{"formula": "Ca5Bi3", "sg": "P63/mcm", "case": "Ge substituting for Bi, 1 in 12", "xc": "HSE06", "substitution energy [eV]": 0.77}
{"formula": "Zn2BiSbN4", "sg": "#31", "xc": "B3LYP", "theoretical band gap [eV]": 2.12}